DD-RSH-CAM predicts that interstitial N (N_i) in rutile magnesium fluoride in #136 (remark: this charge state isn't settled) has a nearest-neighbour N–F distance, charge state +3 of 1.31 Å, a nearest-neighbour N–F distance, charge state +2 of 1.31 Å, a nearest-neighbour N–F distance, charge state +1 of 1.29 Å, a nearest-neighbour N–F distance, charge state 0 of 1.39 Å, a nearest-neighbour N–F distance, charge state -1 of 1.53 Å and a nearest-neighbour N–Mg distance, charge state -3 of 2.03 Å.
scalar-relativistic r2SCAN predicts that the isolated neutral Tc–Lu diatomic system (lowest-lying state found, measured from the free-atom dissociation limit) (remark: not checked against measurements) has an interatomic potential at 0.8 Å of 587.6 eV, an interatomic potential at 0.9 Å of 344.4 eV and an interatomic potential at 1 Å of 203.5 eV.